DFT results

r²SCAN+SOC predicts that TaIrNi2 [P4/mmm] has a density of states within about 0.2 eV of the Fermi level of 0.360 states/eV per atom.

OFR2 gives Co13Sn3 [Pm-3m] a magnetic moment of 1.25 μB per atom.

rVV10 gives C3H5NTe2 [P-1] (on the lattice of C3H5NSe2) a theoretical band gap of 1.41 eV.

rev-vdW-DF2 predicts that ordered GaSe0.75S0.25 [P6_3mc] (P = 6 GPa) has an electron effective mass of 0.35 electron masses.

EAM (force field) predicts that WCo2Ni [I-4m2] has a volume of 12.1 Å³ per atom.

rigid-ion Morse (force field) gives ordered Zr0.5Ti0.5O2 [P2_1] (+3.38% shear deformation between [010] and [001]) (remark: doubtful) an energy relative to the unstrained cell of 4.734 meV/atom and a shear stress of 4.181 GPa.

PET-OMat-S (machine-learned potential) predicts that CoPtSi [P4/nmm] ([001] axis strained uniaxially by -0.75%) has a volume of 12.9 Å³ per atom.

r²SCANh predicts that Pb4Cd4S7Se [P3m1] has a theoretical band gap of 1.66 eV.

HSE06 predicts that TaCo [Pm-3m] (biaxially strained by -3% in the (001) plane) (remark: not the ground state) has a theoretical band gap of 0.00 eV.

r2SCAN predicts that MnFeZn4 [Immm] (+2.25% shear deformation between [100] and [001]) has a density of states within about 0.2 eV of the Fermi level of 0.351 states/eV per atom, a spin polarisation near the Fermi level of -38.85 %, a largest spin moment on one atom of 3.818 μB, an energy relative to the unstrained cell of 1.227 meV/atom and a shear stress of 1.266 GPa.

PBEsol gives LiYbSn [P-6m2] a volume of 23.3 Å³ per atom.

r2SCAN predicts that Hf6PtAl2 [P-62m] has a volume of 20.0 Å³ per atom.

r2SCAN gives LaGe2BiO6 [R-3] (with the lattice vectors of LaSn2BiO6) a mean distance to the nearest neighbour of 2.034 Å and a mean distance from the Ge site to its 3 nearest neighbours of 1.974 Å.

r2SCAN predicts that ZrCo3 [Pm-3m] has a density of states within about 0.2 eV of the Fermi level of 0.998 states/eV per atom, a mean Fermi velocity of 2.689 10⁵ m/s, a spin polarisation near the Fermi level of -92.53 %, an elastic constant C11 of 136.7 GPa, an elastic constant C12 of 202.5 GPa and an elastic constant C44 of 104.7 GPa.

LDA gives D03-ordered Fe3Al ([111] axis strained uniaxially by -1.2%) (remark: doubtful) a volume of 10.5 Å³ per atom.

HSE06 gives MgAg2ZrSe4 [I-4] (biaxially strained by +3.6% in the (001) plane) a strain normal to the (001) plane of -5.497 %.